{"formula": "Li6H2ClF3", "sg": "Cm", "xc": "HSE06", "calculated min. direct gap [eV]": 5.596, "isotropic shear modulus μ (Hill approximation) [GPa]": 22.19, "Young's modulus E in the Hill approximation [GPa]": 53.65, "Poisson's ratio (Hill)": 0.209, "polycrystalline longitudinal sound velocity [km/s]": 5.700, "aggregate shear-wave velocity VS [km/s]": 3.458}
{"formula": "foordite (tin niobate)", "xc": "HSE12", "calculated min. direct gap [eV]": 2.908}